First-principles data

formula; space group; case; method; remark; result
Si4O5(PO4)2; P1, No. 1; -; r2SCAN+rVV10; -; E_f -2.76 eV/atom
YAl3C3; Pnma, No. 62; -; the study of doping limits (r2SCAN+rVV10, against HSE06's band edges); -; depth of the n-type pinning level below the bottom of the conduction band -1.42 eV
germanium ditelluride (GeTe2); P63mc, No. 186; (10-11) surface plane; r2SCAN+rVV10; perhaps lowered by a distortion; surface energy per unit area 0.27 J/m²
MoHg7As7P6; R3, No. 146; -; DFT (r2SCAN); -; magnetic moment 0.00 μB/atom
Sc3ThHfCN4; C2/m; -; DFT (r2SCAN); -; compression modulus 179 GPa
Al16P8I13Br11; P1; Te on I's site; r2SCAN, against HSE06's band edges; -; "donor ionization energy 3.09 eV; energy separation between the deepest defect level and the nearest band edge 1.29 eV; acceptor ionization energy ΔE_A from the valence band edge 1.29 eV; classical capture barrier 1.50 eV; photon energy at the acceptor emission maximum 1.61 eV"
Sr2Gd5Sb3Te4; I4/mmm, No. 139; -; DFT (r2SCAN); -; "largest atomic magnetic moment 7.10 Bohr magnetons; magnetic polarization J 0.00 T; absolute spin polarisation at the Fermi level 0.00 %; energy of the lowest non-ferromagnetic order relative to the ferromagnetic state -20.7 meV per magnetic atom"
Ca6MgCu22; R3m, No. 160; -; DFT (r2SCAN); -; magnetic moment 0.00 μB/atom
Mn23V2O50; C2/m, No. 12; -; r2SCAN+U+rVV10; -; "largest atomic magnetic moment 2.71 Bohr magnetons; magnetic polarization J 1.05 T; energy of the lowest non-ferromagnetic order relative to the ferromagnetic state 1 meV per magnetic atom"
RbMn7Ge2; Cmcm, No. 63; -; DFT (r2SCAN); the magnetic order is undecided; "largest atomic magnetic moment 3.84 Bohr magnetons; magnetic polarization J 0.00 T; absolute spin polarisation at the Fermi level 0.00 %"
Ca2ErTaO6; R3, No. 146; -; DFT (r2SCAN); 4f levels left out; calculated bandgap energy 4.98 eV
La6Nd2O10NF; P2/m, No. 10; treated as non-magnetic; DFT (r2SCAN); -; atomic volume 16.5 Å³ per atom